Simulation summary

1. KYSiS4 [P21]: DD-RSH-CAM calculated widest gap near the Fermi level 4.736 eV, calculated gap between filled and empty levels 4.736 eV